Computed values

[HSE06] alpha-aluminium oxide in R-3c, Mo_Al defect, most stable configuration of each charge state (remark: not checked against measurements): defect relaxation volume for q = 0 = 9.1 Å3
[r²SCAN] titanium trialuminide in I4/mmm, H_i defect, another low-energy site, H with 3 Al and 2 Ti neighbors, 1.72 Å from the nearest ideal Al lattice position (remark: rough, from a coarse k-mesh): defect relaxation volume = 0.9 Å3
[r²SCAN] fcc copper, v_Cu–Ga_Cu center, most stable configuration on the diffusion path (remark: a rival form or path lies close; the same calculation in PBEsol missed its lab check): defect relaxation volume = -1.4 Å3
[r²SCAN] Al3Y in P63/mmc, C_i defect: relaxation volume V_rel calculated with a supercell of 288 lattice sites = 5.1 Å3, shortest defect–Al distance = 2.02 angstrom, Bader charge of the C defect atom = -2.69 e